{"formula": "monoclinic ZrO₂", "case": "Cᵢ center, charge +2, atom: Zr with 7 O at 2.03 to 2.28 Å and 1 C at 2.64 Å, 2.6 Å from the defect", "xc": "r2SCAN ΔSCF", "remark": "such values missed their lab check, which had only other elements", "change in zirconium 3d binding energy from its perfect-crystal value [eV]": 0.64, "Zr 3d initial-state CLS vs. defect-free bulk [eV]": 0.65, "final-state term of the Zr 3d CLS (referenced to the defect-free bulk) [eV]": -0.01}